Simulation summary

InGaZnO$_{4}$ (amorphous), O atom (bonded to 2 In and 2 Ga; 3.15 Å from the defect) at an O vacancy (charge 0; the missing O was bonded to 1 In, 1 Ga and 2 Zn; nearest metals Zn at 1.5 Å, Ga at 2.0 Å, Zn at 2.3 Å, In at 2.9 Å and Ga at 3.3 Å) by LAK on r²SCAN geometries (remark: such values missed their lab check; a learned potential made the glass) => ¹⁷O quadrupole coupling constant (C_Q) -2.01 MHz